DFT results

DFT (r2SCAN) predicts that Be4SiP4 (P-43m) has a volumetric mass density of 2.37 g/cm^3, an energy relative to competing phases of 133 meV atom⁻¹, a cohesion energy of 3.96 eV/atom and a density of states at the Fermi energy of 0.04 per eV per atom. DFT (r2SCAN) gives Co₈Ge (I4/mmm) a volumetric mass density of 9.00 g/cm^3, an energy relative to competing phases of 48 meV atom⁻¹, a cohesion energy of 4.61 eV/atom and a density of states at the Fermi energy of 0.63 per eV per atom. DFT (r2SCAN) gives double perovskite SFWO a volumetric mass density of 6.86 g/cm^3, an energy relative to competing phases of 6 meV atom⁻¹, a cohesion energy of 6.00 eV/atom and a density of states at the Fermi energy of 0.19 per eV per atom. DFT (r2SCAN) predicts that Gd₂NbO₅ (C2/m) has a volumetric mass density of 7.20 g/cm^3, an energy relative to competing phases of 6 meV atom⁻¹ and a cohesion energy of 7.03 eV/atom. DFT (r2SCAN) gives CsRuClO6 (P-1) a volumetric mass density of 3.11 g/cm^3, an energy relative to competing phases of 79 meV atom⁻¹ and a cohesion energy of 3.65 eV/atom. DFT (r2SCAN) predicts that WMo₂Ni₃Si₃ (Pnma) has a volumetric mass density of 9.35 g/cm^3, an energy relative to competing phases of 39 meV atom⁻¹, a cohesion energy of 5.69 eV/atom and a density of states at the Fermi energy of 0.46 per eV per atom. DFT (r2SCAN) predicts that Ga₃Al₂N₅ (P-6m2) has a volumetric mass density of 4.61 g/cm^3, an energy relative to competing phases of 260 meV atom⁻¹ and a cohesion energy of 4.75 eV/atom. DFT (r2SCAN) predicts that HgGeSb₂ (I-42d) has a volumetric mass density of 6.80 g/cm^3, an energy relative to competing phases of 69 meV atom⁻¹, a cohesion energy of 2.28 eV/atom and a density of states at the Fermi energy of 0.03 per eV per atom.